Calculated properties

compound  symmetry  system  functional  remark  result
aqueous cleavage of the B-N bond of B(OH)2-NHB(NH2)2 (a cluster model of boron nitride) by F⁻  -  3 added explicit waters, c(etchant) = 1 mol/L, along the associative path  PBE0-D3(BJ)/SMD//B3LYP-D4  this method missed its lab check  Gibbs free energy of activation ΔG‡ at 25 °C for the greatest climb from the reactants or any previously reached minimum 72.5 kJ/mol; log10 of the pseudo-first-order Eyring rate constant per bond in s⁻¹ at 25 °C and 1 mol/L etchant 0.1
AlN  -  point defect Na<sub>i</sub>, 1×10²⁰ cm⁻³ of defects in the +1 charge state, neglecting phonon-carrier scattering  PBEsol (partly with r2SCAN force constants) + T-matrix and Boltzmann transport  the same calculation in r2SCAN missed its lab check on dopants that give free carriers; the defect's scattering is probably a little low  average phonon-defect scattering rate at 2 THz due to force-constant changes only 0.19 ns⁻¹; average phonon-defect scattering rate at 3 THz due to force-constant changes only 0.98 ns⁻¹; average phonon-defect scattering rate at 4 THz due to force-constant changes only 3.1 ns⁻¹; average phonon-defect scattering rate at 6 THz due to force-constant changes only 41 ns⁻¹; average phonon-defect scattering rate at 8 THz due to force-constant changes only 100 ns⁻¹; average phonon-defect scattering rate at 12 THz due to force-constant changes only 130 ns⁻¹
4H-SiC  P63mc  As on Si's site next to a vacancy of Si, 4H polytype, charge -1, spin 1, on the quasi-cubic site of Si and the quasi-cubic site of Si, about C1 symmetry, nucleus: C with 3 Si at 1.80 to 1.81 Å, 3.34 Å from the atom with the most spin  HSE06  -  carbon-13 contact hyperfine coupling 40.0 MHz; b(¹³C) (where A∥ = a + 2b) 9.45 MHz; Voronoi atomic spin population ρ 0.214 electrons; local s-channel spin population (PAW-sphere projection) 0.015 electrons; l = 1 component of the spin population in the atom's PAW sphere 0.109 electrons
Mo(110): cyclo[C(CCH)CHCHCHCHCH]* → cyclo[C(CCH)CCHCHCHCH]* + H*  -  -  rev-vdW-DF2  not checked against measurements  reaction energy relative to isolated adsorbed species, without coadsorbate interactions 0.17 eV
α-quartz SiO<sub>2</sub>  -  (Cu<sub>i</sub>–C<sub>Si</sub>) defect complex, charge 0, spin 1/2, about C2 symmetry, nucleus: O with 2 Si at 1.62 to 1.63 Å, 4.26 Å from the atom with the most spin, mean of 2 alike  HSE06  -  oxygen-17 hyperfine interaction tensor eigenvalue closest to zero -0.43 MHz; ¹⁷O principal hyperfine coupling constant (middle by magnitude) -0.49 MHz; largest-magnitude principal value of the ¹⁷O hyperfine tensor -3.34 MHz; core-polarization contribution to the ¹⁷O isotropic hyperfine coupling constant 0.66 MHz
wurtzite GaN  P63mc  O on N's site next to a vacancy of Ga, charge +1, spin 3/2, about Cs symmetry, nucleus: N with 3 Ga at 1.93 to 1.94 Å, with the most spin, mean of 3 alike  DD-PBE0 on HSE06 geometries  a state with opposed spins is lower; the ground state is unsure  a<sub>iso</sub>(¹⁴N) 10.3 MHz; nitrogen-14 anisotropic hyperfine parameter (A∥ − a)/2 12.9 MHz; ¹⁴N nuclear quadrupole coupling constant 4.37 MHz; Voronoi atomic spin population ρ 0.861 electrons
pristine TiN(100) compared to amorphous Si<sub>3</sub>N<sub>4</sub> bearing NH<sub>2</sub> (4.3 nm⁻²) and NH (4.3 nm⁻²)  -  initial uptake of (1-ethyl-1,4-cyclohexadiene)(ethylbenzene)ruthenium after the inhibitor 3-hexyne (100 Pa; a full layer wherever it stays), precursor gas at 10 Pa  transition-state theory on r2SCAN+rVV10 (no better than guessing on published processes)  this method missed its lab check on sticking probabilities; first steps on ideal surfaces, not a film's selectivity; one patch of a glass that a learned potential made; the slab has a lower form; this approach missed its lab check on selectivity; uptake on Si3N4 is rough; uptake on TiN(100) may be too low  log₁₀(r(TiN(100))/r(Si<sub>3</sub>N<sub>4</sub>)), T = 250 °C -21.7; log₁₀(r(TiN(100))/r(Si<sub>3</sub>N<sub>4</sub>)), T = 350 °C -18.7
bare TiN(100) slab  -  reaction AlHMe2 → AlMe2* + H* (AlHMe2 = hydridodimethylaluminium), 1.16 nm² surface unit cell  RPBE//r2SCAN+rVV10  r2SCAN+rVV10 missed its lab check on barriers  reaction barrier from the adsorbed state 1.81 eV; ΔE‡ relative to the separated reactants 0.65 eV